compound & space group & system & method & remark & vacuum work function [eV] & experiment \\
\hline
ThCo$_{2}$As$_{2}$ & - & (100) thin film, approximately 8 Å thick, indexed in the ordered unit cell, with Ru on the outermost Co sites & GGA-PBEsol & - & 4.0 & - \\
NbW (010) & Cmmm & 11.3 Å slab & GGA-PBE & - & 4.6 & - \\
Ni$_{3}$Sn$_{4}$ (001) & C2/m & 10.2 Å slab & PW91 & - & 4.1 & - \\
Ru$_{2}$ZnGe (110) & P4/mmm & 8.4 Å slab & GGA-PBEsol & - & 4.8 & - \\
Ag$_{2}$CuIn (11$\bar{2}$0) & P3m1 & 7.4 Å slab & GGA-PBEsol & - & 4.2 & - \\
AgCd & Pm-3m & (110) surface, 9.4 Å film & r²SCAN & - & 4.3 & - \\
PtSn & - & (10-10) film, about 7 Å thick, with Ge for the outermost Sn & optB88-vdW & - & 4.7 & - \\
C54 TiSi2 & Fddd & (001) surface, 8.5 Å film & r²SCAN & - & 3.7 & TiSi2 (Fddd): work function = 4 eV (approximate mid-value of reported values) \\
GaTe & - & neutral Te-on-Ga antisite in a sheet, 36-atom cell & GGA-PBEsol & doubtful & 4.7 & - \\
YAl$_{2}$Ge$_{2}$ (11$\bar{2}$0) & P$\bar{3}$m1 & 8.5 Å slab & GGA-PBEsol & - & 4.0 & - \\
indium metal & - & (001) thin film, thickness: approx. 13 Å & LDA & - & 4.1 & - \\
PtNiAl3 & P3m1 & (11-20) surface, 8.2 Å film & GGA-PBEsol & - & 4.8 & - \\
Al$_{3}$Ag (111) & Pm$\bar{3}$m & 18.8 Å slab & GGA-PBE & - & 4.1 & - \\
wolfram & - & (001) thin film, thickness ≈ 8 Å, Mo substituted for the outermost W & GGA-PBEsol & - & 4.4 & - \\
TiCoSi (10$\bar{1}$0) & P$\bar{6}$2m & 5.2 Å slab & GGA-PBEsol & - & 3.8 & - \\
TaNbN$_{2}$ (11$\bar{2}$0) & P$\bar{6}$m2 & 5.9 Å slab & r2SCAN+SOC & - & 3.9 & - \\